Calculated properties

r2SCAN+SOC predicts that a neutral Ag vacancy (site 1 of 3) in Ba6Ag5Ga (C2/m) (24-atom cell) has a density of states within about 0.4 eV of the Fermi level of 0.791 states/eV per atom.
HISS+SOC predicts that TiSnPtSe6 (P312) has a calculated band gap of 1.0 eV.
HSEsol predicts that a free-standing 2D crystal of Zr3S3Se2Te (Cm) (2L) (remark: doubtful) has an ionization energy of 5.6 eV.
DFT-PBEsol gives a neutral Co vacancy (site 2 of 3) in Co6AlGe (P4/mmm) (32-atom cell) (remark: doubtful) a net spin moment of the cell of 28.09 μB.
SCAN+rVV10 gives the (001) surface of MgB4 (Pnma) (7.4 Å thick) an ionization energy of 3.8 eV.
PET-OMat-S (machine-learned potential) predicts that Y3Au2Ge4 (C2/m) has a formation energy of -0.8 eV/atom.
hybrid DFT (HSE06) predicts that a S-for-Te substitution (site 1 of 2) in SrSn2Te3 (C2/m) (1 of 15 replaced) (remark: doubtful: the cells may differ in a second way, such as a distortion that only some of them made, so their differences needn't come from the stated change) has a calculated widest gap near the Fermi level of 1.408 eV and a calculated gap between filled and empty levels of 1.408 eV.
MACE-MPA-0 (machine-learned potential) gives a Cd-for-Ga substitution in Sr5Au2Ga (Fmmm) (1 of 4 replaced) a substitution energy of 0.1 eV.